Simulation summary

Formula	Space group	Method	⟨V_Bader⟩(Ba) [Å^3]	⟨V_Bader⟩(Ir) [Å^3]	⟨V_Bader⟩(Au) [Å^3]
Ba-Ir-Au compound Ba12IrAu6	No. 148	r²SCAN	37.5	45.5	53.6